First-principles data

r2SCAN+rVV10 run on α-cristobalite SiO2(101) with 4.9 single silanols per nm², band of the O-H stretch of OH bonded to Si (the lower in wavenumber of 2 such; one mode per cell) at the reacting site after the step O-SiMe3* + Al2Me6 → O-Al2Me5* + SiMe4 (earlier: SiMe3(NMe2) binds at O-H and loses NMe2 as HNMe2), 1.6 nm² cell (remark: such values missed their lab check in r2SCAN+rVV10; the product may have lower forms) finished: harmonic wavenumber = 3794 cm-1, anharmonic wavenumber (Morse estimate) = 3605 cm-1, harmonic wavenumber with D in place of H = 2763 cm-1